First-principles data

- SiH2I(ads) → SiH2(ads) + I(ads) on Si-terminated Mo5Si3(110): rev-vdW-DF2 (remark: not checked against measurements) reaction energy (each species adsorbed separately) -0.45 eV
- Ni(CH2CHCH2)2* → Ni(CH2CHCH2)(CH2CHCH)* + H* on Al/Ni-terminated NiAl(110) with 2.1 preadsorbed CH3CH(CH2)CH3 per nm², slab cell with a surface area of 0.94 nm²: harmonic transition-state theory on r2SCAN+rVV10//rev-vdW-DF2 (remark: the same calculation in rev-vdW-DF2 missed its lab check on clean surfaces' barriers; may be too fast, as any rise to the separated fragments isn't counted) log10 of the forward rate constant in s⁻¹ (200 °C) 8.1, log10 of the forward rate constant in s⁻¹ (300 °C) 9.1, log10 of the forward rate constant in s⁻¹ (400 °C) 9.7, log10 of the reaction probability per collision from the gas (300 °C, if the layer doesn't block it) 0.0
- gaseous CuCp(CNMe), name: (cyclopentadienyl)(methyl isocyanide)copper: binary-encounter-Bethe (BEB) theory on G0W0 levels//ωB97X-D3(BJ) (remark: not checked against measurements) peak total electron-impact ionization cross section 23.2 Å², electron energy at the peak of the ionization cross section 82 eV
- •C≡Si_3 centre near the polar-face 4H-SiC/SiO2 interface, 0.8 Å into the 4H-SiC from interface 2, the C face, (000-1), of 4H-SiC against SiO2, total charge 0, reaction: C-H → bare C + H on a nearby anion: HISS (remark: one path at one site in one model; the same calculation in HSE06 missed its lab check) forward barrier 2.76 eV
- α-cristobalite SiO2(101) surface with 4.9 single silanol groups per nm², band of the antisymmetric C-H stretch of CH3 bonded to Al (8 modes per cell) at the reacting site after the step O-SiMe3* + Al2Me6 → O-Al2Me5* + SiMe4 (earlier: SiMe3(NMe2) binds at O-H and loses NMe2 as HNMe2), 1.6 nm² per periodic cell: r2SCAN+rVV10 (remark: the product may have lower forms) mean length of the stretching bonds 1.096 Å, Cartesian force constant between the bond's two atoms (along the bond) 29.6 eV/Å²
- m-O2Zr, chromium substitutional on zirconium, charge 0, spin 1, about C1 symmetry, nucleus: O with 1 Cr at 2.02 Å and 3 Zr at 2.19 to 2.30 Å, 2.02 Å from the atom with the most spin: HSE06 net p spin on the atom (in its PAW sphere) -0.021 electrons
- a-In-Ga-O (cation ratio In:Ga = 2:1), In atom (bonded to 5 O; to 6 O without the defect; 3.33 Å from the defect) at an O vacancy (charge +2; the missing O was bonded to 3 In; nearest metals In at 1.8 Å, In at 2.1 Å, In at 2.5 Å, In at 3.3 Å and Ga at 3.3 Å): r2SCAN (remark: such values missed their lab check, which had only other elements; a learned potential made the glass; includes a lasting rearrangement of the glass) quadrupole coupling C_Q of ¹¹⁵In -177 MHz, field-gradient asymmetry η 0.61
- zinc blende GeSi, complex formed by a germanium-site vacancy and an oxygen interstitial, ordered alloy, total magnetic moment 0 μB for q = 0 and 1 μB for q = -1, metastable configuration for q = -1: DD-r2SCAN (remark: such values missed their lab check) emission width at 0 K (electron capture at charge 0) 0.10 eV, emission width at 0 K (hole capture at charge -1) 0.09 eV
- baddeleyite-type HfO2, complex formed by a lanthanum substitutional on hafnium and a copper interstitial, total magnetization (μB): 0 for q = 0, 1 for q = -1, metastable minimum for q = 0: r2SCAN (remark: one charge is never the lowest (negative U); this method missed its lab check) transition level above valence band (0/-1) 4.32 eV, transition level below conduction band (0/-1) 0.26 eV
- scission by aqueous HF2⁻ of the Hf–N bond in a HfF3-NH2 cluster modeling the oxidized surface of hafnium nitride, 3 additional explicit H₂O, etchant at 1 mol L⁻¹, path starting with binding of the new group at the metal center: ωB97M-V/SMD//B3LYP-D4 (remark: this method missed its lab check; the metal has fewer neighbors than in many solids, so may react far more easily than its film; the metal may hold too few waters; ωB97M-V's barriers on metals are below measured ones) gas-phase electronic part of the Gibbs energy barrier at 25 °C 77.6 kJ/mol, continuum solvation part of the Gibbs energy barrier at 25 °C -34.5 kJ/mol, zero-point part of the Gibbs energy barrier at 25 °C -1.4 kJ/mol, thermal enthalpy part of the Gibbs energy barrier at 25 °C -2.5 kJ/mol, entropic (-TΔS) part of the Gibbs energy barrier at 25 °C 5.9 kJ/mol
- surface reaction CHCHC(CC)CC_ads → CCHC(CC)CC_ads + H_ads on RuAl(110), Al/Ru termination: harmonic transition-state theory on RPBE//rev-vdW-DF2 log10 of the forward rate constant in s⁻¹ (200 °C) 10.9, log10 of the forward rate constant in s⁻¹ (300 °C) 11.4, log10 of the forward rate constant in s⁻¹ (400 °C) 11.7, log10 of the backward rate constant in s⁻¹ (300 °C, per site at unit coverages) 8.7
- amorphous Ga-Zn oxide (Ga:Zn = 1:2), O atom (bonded to 4 Zn; 2.96 Å from the defect) at an O vacancy holding one H (charge -1; as H on metal; the missing O was bonded to 1 Ga and 3 Zn; nearest metals Ga at 1.7 Å, Zn at 1.9 Å, Zn at 2.1 Å, Zn at 2.3 Å and Ga at 3.5 Å): LAK on r2SCAN geometries (remark: such values missed their lab check; a learned potential made the glass; metals trap two of the electrons, and in HSE06 such forms are almost never as stable as charge +1) quadrupole coupling C_Q of ¹⁷O -1.05 MHz
- zinc-blende GaP (F-43m), Se migration by the vacancy mechanism, path: the lowest for long-range travel, on P's site, paired with a vacancy of P, charge -2: r2SCAN (remark: a rival form or path lies close; not checked against measurements) migration barrier at a hydrostatic volume change of -1.5% 3.050 eV, migration barrier at a hydrostatic volume change of +1.5% 3.092 eV, migration barrier at +2% biaxial strain in the (001) plane in the most favourable orientation 3.071 eV, migration barrier at -1% strain under uniaxial stress along [110] in the most favourable orientation 3.003 eV, migration barrier at +1% strain under uniaxial stress along [110] in the most favourable orientation 3.016 eV
- 4H-CSi (P6_3mc, hexagonal), complex formed by a silicon-on-carbon antisite and a fluorine interstitial, at a cubic (k) C lattice site, total spin moment 0 μB in the +3 charge state and 1 μB in the +2 charge state: HISS (remark: one charge is never the lowest (negative U)) mass-weighted displacement ΔQ between the charge states (+3/+2) 3.50 amu^½ Å, largest displacement of an atom between the charge states (+3/+2) 0.40 Å
- amorphous In-Ga-Zn-O (In:Ga:Zn = 1:4:1), O atom (bonded to 3 Ga; 3.71 Å from the defect) at an O vacancy holding one H (charge -1; as H on metal; the missing O was bonded to 1 In, 2 Ga and 1 Zn; nearest metals Zn at 2.1 Å, In at 2.2 Å, Ga at 2.2 Å, Ga at 2.8 Å and Zn at 3.1 Å): LAK on r2SCAN geometries (remark: such values missed their lab check; a learned potential made the glass; it may ionize in a larger cell; metals trap two of the electrons, and in HSE06 such forms are almost never as stable as charge +1) quadrupole coupling C_Q of ¹⁷O 2.39 MHz
- amorphous In-Ga-Zn-O (In:Ga:Zn = 2:3:1), O atom (bonded to 1 In and 2 Ga at 1.84 to 2.20 Å), melt-quench model no. 8, without defects: r2SCAN with semicore states (remark: such values missed their lab check; a learned potential made the glass) quadrupole coupling C_Q of ¹⁷O 6.12 MHz